[r²SCAN] BeMn3 in I4/mmm, No. 139: rigidity modulus = 64 GPa, elastic modulus (E) = 150 GPa
[r2SCAN+U] ilmenite-type MnNiO3: rigidity modulus = 109 GPa, elastic modulus (E) = 277 GPa